First-principles data

[r²SCAN+rVV10] Pd3 Te4(0001) (space group P3̄m1, #164): surface energy = 0.43 J/m2
[r2SCAN meta-GGA] Al3 Mn1 Ta2(101̄0) (space group P6₃/mmc, #194): surface energy = 2.05 J/m2
[r2SCAN meta-GGA] Co3 Mn2 Si1(101̄3) (space group P3̄m1, #164): surface energy = 2.59 J/m2
[r2SCAN meta-GGA] silver metagermanate (Ag₂GeO₃) (space group Cmc2₁, #36), (401) surface (remark: perhaps lowered by a distortion): surface energy = 0.70 J/m2
[r2SCAN meta-GGA] Gd4 Na1 S5(001) (space group Immm, #71): surface energy = 0.86 J/m2
[r²SCAN+rVV10] Ca1 Ge2 Zn2(112) (space group I4/mmm, #139): surface energy = 0.80 J/m2
[r2SCAN meta-GGA] Fe4 Ge1(121) (space group I4/m, #87): surface energy = 1.88 J/m2
[r²SCAN+rVV10] cadmium(II) selenide (CdSe) (space group P3₂21, #154), (101̄2) surface (remark: perhaps lowered by a distortion): surface energy = 0.44 J/m2